Computed values

Compound & Symmetry & Method & Theoretical density [g cm⁻³] & Average nearest-neighbour interatomic distance [angstrom] & Unit cell dimension a [angstrom] & Unit cell dimension c [angstrom] & Average nearest-neighbor distance at the 6-coordinate Ce site [angstrom] \\
\hline
Ce1 Cs2 I6 & P$\bar{3}$m1, No. 164 & PBEsol & 4.837 & 3.223 & 8.248 & 6.803 & 2.987 \\